We ran optB88-vdW on a (010)-oriented monoclinic HgBa2AsSb surface (#11) (7.1 Å thick film) (remark: doubtful: it includes the strain energy of another functional's geometry) and found that its surface energy γ is 0.70 J/m^2.
When a sheet of In2Ga6Se7S (Cm) (2 layers) is calculated with HISS, the calculated lowest direct band-gap energy E_dir is 2.744 eV.